We ran AM05 on a neutral O-site vacancy (V_{O}) (site 4 of 4) in Re3MoO12 in P4/mmm (32-site supercell) and found that its density of electronic states g(E) within roughly 0.4 eV on either side of the Fermi level is 0.257 states/eV per atom.
When a neutral Ni-site vacancy (V_{Ni}) in NiAs-type NiBi in P63/mmc (32-site supercell) is calculated with r2SCAN, the density of electronic states g(E) within roughly 0.4 eV on either side of the Fermi level is 0.612 states/eV per atom.